With GGA-PBEsol, we obtain for Ti2MoC3 (space group Pnma) a cell volume per atom of 9.9 Å^3/atom.
Calculations on CoNi3Al3 (space group Imm2) with MACE-MPA-0 (machine-learned potential) yield a cell volume per atom of 12.2 Å^3/atom.